First-principles data

Q: What does r2SCAN give for a Zn atom (bonded to 4 O; 3.06 Å from the defect) at an O vacancy holding one H (charge -1; as H on metal; the missing O was bonded to 1 In, 1 Ga and 1 Zn; nearest metals In at 1.7 Å, Zn at 1.8 Å, Ga at 2.3 Å, In at 3.7 Å and In at 4.2 Å) in InGaZnO4 in a low-density amorphous state at 4.75 g/cm³ (remark: such values missed their lab check; a learned potential made the glass; metals trap two of the electrons, and in HSE06 such forms are almost never as stable as charge +1)?
A: The quadrupole coupling C_Q of ⁶⁷Zn is 26.0 MHz and the field-gradient asymmetry η is 0.66.

Task: estimate the r²SCAN ΔSCF on r²SCAN+rVV10 geometries result for a C atom (bonded to 3 H and Si; C-Si 1.87 Å; one of 5 alike) of intact adsorbed SiMe3(NHSiMe3) on dried a-SiO2 with strained, exposed Si atoms and 1.4 free OH groups per nm² (surface coverage 0.69 nm⁻²) (remark: its lab check passed, but had no case like this; one small patch, and a learned potential made the glass; the surface is metastable, as it has a lower form).
Answer: core-level C 1s binding energy (from the vacuum level of the adsorbate-free surface, calibrated to one measured line) 290.58 eV

Q: What does PBEsol (partly with r²SCAN force constants) + T-matrix and Boltzmann transport give for N_As in ZB GaAs (uncharged defects, concentration 1×10^20 cm^-3) (remark: the same calculation in r2SCAN missed its lab check)?
A: The mean phonon-defect scattering rate from the mass change alone (0.5 THz) is 0.010 ns⁻¹, the mean phonon-defect scattering rate from the mass change alone (1 THz) is 0.17 ns⁻¹, the mean phonon-defect scattering rate from the mass change alone (1.5 THz) is 1.1 ns⁻¹, the mean phonon-defect scattering rate from the mass change alone (2 THz) is 5.8 ns⁻¹, the mean phonon-defect scattering rate from the mass change alone (3 THz) is 24 ns⁻¹ and the mean phonon-defect scattering rate from the mass change alone (4 THz) is 7.0 ns⁻¹.

Q: What does RPBE-D3//r²SCAN+rVV10 give for SiH3(NiPr2) on fluorinated monoclinic HfO2(-111) with 18.3 F/nm² (coverage 0.76 × 10¹⁴ cm⁻², molecular state) (remark: not checked against measurements; the surface is metastable, as it has a lower form; a bond of the surface opens)?
A: The adsorption energy (negative if bound) is -0.71 eV.

Q: What does PBEsol ΔSCF on r²SCAN+rVV10 geometries give for a C atom (bonded to 3 H and C; one of 4 alike) of gaseous diisopropylzinc (Zn(iPr)2) (isolated molecule) (remark: its lab check passed, but lacked some of these elements)?
A: The core-level C 1s binding energy (from the vacuum level, calibrated to one measured line) is 290.25 eV and the core-level C 1s binding-energy shift (relative to C bonded to 4 H in gaseous CH4) is -0.59 eV.

Task: estimate the RPBE result for C_i in Mo (space group Im-3m, #229) (remark: not checked against measurements).
Answer: formation energy relative to that of C's most stable site 0.00 eV

Task: estimate the transition-state theory on PBEsol result for a single adatom of Ru at a step of type A (square microfacet) on Ru(0001), its edge row having In in every third site (remark: the same calculation in r2SCAN+rVV10 missed its lab check on barriers; the adatom is metastable, as it's lower once it enters or rearranges the surface; the added element's arrangement is assumed).
Answer: rate per path of descending the step by a hop (25 °C) 1.1e-06 s⁻¹, rate per path of descending the step by a hop (100 °C) 0.0060 s⁻¹, rate per path of descending the step by a hop (250 °C) 110 s⁻¹ and rate per path of descending the step by a hop (400 °C) 25000 s⁻¹

Q: What does HSE06 at r²SCAN's lattice give for S on Si's site next to interstitial O in diamond cubic Si (space group Fd-3m) (charge 0, Cs symmetry)?
A: The mean distance from O to 2 Si neighbours (for the defect's O, 64-site cell, one k-point) is 1.669 Å and the mean distance from S to 2 Si neighbours (for the defect's S, 64-site cell, one k-point) is 2.214 Å.